DFT (PBEsol) gives an isolated Ag adatom on Pt(111) under 3% biaxial tensile strain a nearest-neighbor Pt distance at the lowest-energy site of 2.67 Å, a zad − z_top(clean) at the lowest-energy site of 2.04 Å, a q_Bader at the most stable adsorption site of 0.25 e, an adatom spin moment magnitude (Hirshfeld) at the preferred adsorption site of 0.00 Bohr magnetons and an E(hcp) − E(fcc) of 0.065 eV.